First-principles data

r2SCAN+rVV10 gives Ta(NMe2)5 adsorbed on α-quartz SiO2(0001) with 9.7 geminal silanols per nm² (adsorbed without dissociation, 0.70/nm²) a deformation energy of the surface of 0.00 eV, a deformation energy of the adsorbate of 0.02 eV, an interaction energy of the deformed adsorbate and surface of -0.79 eV and a nonlocal dispersion term of the adsorption energy of -0.60 eV.

r2SCAN+rVV10 gives HCOOH adsorbate on a bare α-Al2O3(0001) slab (adsorbed without dissociation, 0.73/nm²) (remark: at best metastable, as a reacted form is lower in r2SCAN+rVV10) a deformation energy of the surface of 0.33 eV, a deformation energy of the adsorbate of 0.10 eV, an interaction energy of the deformed adsorbate and surface of -1.96 eV, a nonlocal dispersion term of the adsorption energy of -0.17 eV, a zero-point energy change on adsorption of 0.07 eV and a highest harmonic wavenumber of the adsorbate of 3682 cm-1.

r2SCAN+rVV10 gives SiH3Cl adsorbed on Si(111), with one H on each top Si atom (coverage 0.87 per nm², intact) a deformation energy of the surface of 0.00 eV, a deformation energy of the adsorbate of 0.00 eV, an interaction energy of the deformed adsorbate and surface of -0.18 eV, a nonlocal dispersion term of the adsorption energy of -0.14 eV, a zero-point energy change on adsorption of 0.01 eV and a highest harmonic wavenumber of the adsorbate of 2254 cm-1.

r2SCAN+rVV10 predicts that benzaldehyde adsorbed on TiN(111), with a full layer of O in the places of the next N (coverage 1.08 per nm², intact) (remark: an idealized termination; a bond of the surface opens) has a deformation energy of the surface of 1.55 eV, a deformation energy of the adsorbate of 0.33 eV, an interaction energy of the deformed adsorbate and surface of -2.90 eV and a nonlocal dispersion term of the adsorption energy of -0.40 eV.

r2SCAN+rVV10 predicts that HNEt2 adsorbed on hydroxylated monoclinic HfO2(-111), with 2.3 terminal OH and 2.3 bridging OH per nm² (adsorbed without dissociation, 0.76/nm²) has a deformation energy of the surface of 0.48 eV, a deformation energy of the adsorbate of 0.16 eV, an interaction energy of the deformed adsorbate and surface of -2.17 eV and a nonlocal dispersion term of the adsorption energy of -0.48 eV.

r2SCAN+rVV10 predicts that atomic S adsorbed on β-Si3N4(0001) carrying NH2 (6.0 per nm²) and NH (6.0 per nm²) (0.67 adsorbates per nm²) (remark: at best metastable, as a reacted form is lower in r2SCAN+rVV10) has a deformation energy of the surface of 0.49 eV, an interaction energy of the deformed adsorbate and surface of -2.41 eV, a nonlocal dispersion term of the adsorption energy of -0.13 eV, a zero-point energy change on adsorption of 0.04 eV and a highest harmonic wavenumber of the adsorbate of 311 cm-1.

r2SCAN+rVV10 gives N2O precursor or gas species adsorbed on hydroxylated anatase TiO2(001), terminal OH site density 4.7/nm² (adsorbed without dissociation, 0.78/nm²) (remark: the real surface's reconstruction is left out) a deformation energy of the surface of 0.00 eV, a deformation energy of the adsorbate of 0.00 eV, an interaction energy of the deformed adsorbate and surface of -0.37 eV, a nonlocal dispersion term of the adsorption energy of -0.16 eV, a zero-point energy change on adsorption of 0.03 eV and a highest harmonic wavenumber of the adsorbate of 2353 cm-1.

r2SCAN+rVV10 gives the InCl3/Ge(100) adsorption system, bare p(2×2) substrate with buckled dimers (adsorbed without dissociation, 0.78/nm²) (remark: partly dissociated, with a bond stretched by over 18%; at best metastable, as a reacted form is lower in r2SCAN+rVV10) a deformation energy of the surface of 0.70 eV, a deformation energy of the adsorbate of 2.19 eV, an interaction energy of the deformed adsorbate and surface of -5.65 eV, a nonlocal dispersion term of the adsorption energy of -0.34 eV, a zero-point energy change on adsorption of 0.01 eV and a highest harmonic wavenumber of the adsorbate of 372 cm-1.

r2SCAN+rVV10 gives SiMe3(NMe2) adsorbed on Ir(111), with a quarter layer of O in fcc hollows (2×2) (adsorbed without dissociation, 0.98/nm²) (remark: at best metastable, as a reacted form is lower in r2SCAN+rVV10) a deformation energy of the surface of 0.03 eV, a deformation energy of the adsorbate of 0.43 eV, an interaction energy of the deformed adsorbate and surface of -1.82 eV and a nonlocal dispersion term of the adsorption energy of -0.64 eV.

r2SCAN+rVV10 gives hexafluoroacetylacetone (enol) adsorbed on bare rutile SnO2(110) (adsorbed without dissociation, 0.78/nm²) (remark: at best metastable, as a reacted form is lower in r2SCAN+rVV10) a deformation energy of the surface of 1.15 eV, a deformation energy of the adsorbate of 2.90 eV, an interaction energy of the deformed adsorbate and surface of -6.52 eV and a nonlocal dispersion term of the adsorption energy of -0.72 eV.